DFT results

Compound	Space group	System	Functional	Remark	Result
MgTiN2	R-3m	(11-20) surface, 7.5 Å film	r²SCAN	-	surface energy per unit area 2.75 J m-2
Ca7ZnRu2O12	R32, no. 155	-	PBEsol	doubtful	D(E) averaged from about 0.4 eV below to about 0.4 eV above EF 0.310 states/eV per atom
InAl5SbAs5	Pm, no. 6	-	TPSS	doubtful: it includes the strain energy of another functional's geometry	formation enthalpy -0.36 eV atom⁻¹
Ba2ThAg2Se5	C2/m, no. 12	(010) slab, film 4.3 angstroms in thickness	MS1	-	ionization potential 4.92 eV
Ti3WAl2C2	P3m1, no. 156	(11-20) slab, film 6.0 angstroms in thickness	PBEsol	-	calculated Eg 0.00 eV
perovskite LuGaO3	-	(100) slab, film 11.0 angstroms in thickness	HISS	-	electron affinity (EA) 2.87 eV
FeCoAl2	Pmma	Ge substituting for Al (next to 2 Co and 6 Fe), 1 in 16	r2SCAN+rVV10	doubtful: the cells may be in different spin or electronic states, so their differences needn't come from the stated change	D(E) averaged from about 0.4 eV below to about 0.4 eV above EF 0.453 states/eV per atom; spin polarisation in the vicinity of the Fermi level 12.88 %; cell spin magnetic moment 0.803 Bohr magnetons; maximum atom-resolved spin moment 1.953 Bohr magnetons
BaPbTi2O6	Amm2, no. 38	neutral V_O (site 4 of 4), 30-atom supercell, referenced to the pure elements	BEEF-vdW	doubtful: it includes the strain energy of another functional's geometry	formation enthalpy 5.05 eV
SrY2Ni4Ga2	C2/m, no. 12	(001) slab, film 7.8 angstroms in thickness	PBEsol	doubtful	D(E) averaged from about 0.2 eV below to about 0.2 eV above EF 0.643 states/eV per atom
LiCeCu2P2	P-3m1	(11-20) surface, 7.9 Å film	PBEsol	doubtful	D(E) averaged from about 0.2 eV below to about 0.2 eV above EF 1.357 states/eV per atom
Ni	Fm-3m	Be substituting for Ni, 1 in 27	PET-OMat-S (machine-learned potential)	-	substitution energy E_sub -0.70 eV
LaYAl2	P4/mmm, no. 123	Ge_Al, substituted fraction x = 1/16	LDA	-	D(E) averaged from about 0.4 eV below to about 0.4 eV above EF 0.526 states/eV per atom